{"compound": "CuNa₂O₂", "space_group": "Immm", "system": "temperature: 300", "method": "r²SCAN+U", "Γ_4ph/Γ_total of heat-carrying phonons at 300 K (r2SCAN+U, BTE) [%]": 9.0, "mean free path at which the normalized cumulative κph reaches 0.5 at 300 K in r²SCAN+U BTE calculations [nm]": 34.2}
{"compound": "O₄PtW", "space_group": "P1̄", "method": "r²SCAN+U", "heat of formation [eV/atom]": -1.51}
{"compound": "AgNaO₈Sc₂Zn₄", "space_group": "P3̄m1", "method": "r²SCAN", "net magnetization [μ_B/atom]": 0.00}
{"compound": "GaMg₂Zn₃ (112̄0) surface", "space_group": "P6₃/mmc", "method": "r²SCAN", "specific surface energy [J/m^2]": 0.90}
{"compound": "AgAsGa₃S₂Sb", "space_group": "Pmc2₁", "method": "HSE", "net magnetization [μ_B/atom]": 0.00}
{"compound": "O₃Sc₂", "space_group": "C2/m", "method": "r²SCAN0", "calculated Eg^dir [eV]": 6.91, "ρ [g/cc]": 3.85, "experimental value": "O3Sc2 (Ia-3): band gap = 6.0 eV (approximate); O3Sc2 (body-centred cubic, Ia-3): density = 3.864 g/cm³"}
{"compound": "Ag₂MgSnTe₄", "space_group": "I4̄", "method": "r²SCAN", "bulk modulus B [GPa]": 40}
{"compound": "GeNb2Te4", "space_group": "P21/c", "method": "r²SCAN+rVV10", "ρ [g/cc]": 6.90, "energy above the lowest-energy combination of other phases [meV/atom]": -27, "cohesive energy (E_coh) [eV/atom]": 4.50}
{"compound": "TiSnO4", "space_group": "Pbca", "method": "r²SCAN", "heat of formation [eV/atom]": -2.58}
{"compound": "Ba₃Nb₄O₁₂", "space_group": "Im3̄m", "method": "r²SCAN", "ρ [g/cc]": 6.09, "energy above the lowest-energy combination of other phases [meV/atom]": 11, "cohesive energy (E_coh) [eV/atom]": 6.58, "electronic density of states at the Fermi level N(EF) [per eV per atom]": 0.19}
{"compound": "Co₃Ga₁₆Y₄", "space_group": "P4/mmm", "method": "r²SCAN", "heat of formation [eV/atom]": -0.51}
{"compound": "Li2Y2MgHfZr3N8", "space_group": "P1", "method": "r²SCAN", "net magnetization [μ_B/atom]": 0.00}
{"compound": "Cd₂KLaS₂Te₂", "space_group": "P3̄m1", "method": "r²SCAN+rVV10", "shear modulus μ [GPa]": 15, "elastic modulus (E) [GPa]": 40}
{"compound": "AuMg₂ (1 0 0) surface", "space_group": "P4/nmm", "method": "r²SCAN", "specific surface energy [J/m^2]": 0.77}
{"compound": "MgO₄Sc₂", "space_group": "Imma", "method": "r²SCAN", "net magnetization [μ_B/atom]": 0.00}
{"compound": "Li2Pd2Be7B", "space_group": "R3m", "method": "r²SCAN", "shear modulus μ [GPa]": 111, "elastic modulus (E) [GPa]": 260}